{"formula": "MoSbO5", "sg": "R-3m, rhombohedral", "xc": "r2SCAN+rVV10", "heat of formation [eV/atom]": -1.61}
{"formula": "Na4CdOF4", "sg": "P42/m", "xc": "r²SCAN", "heat of formation [eV/atom]": -2.60}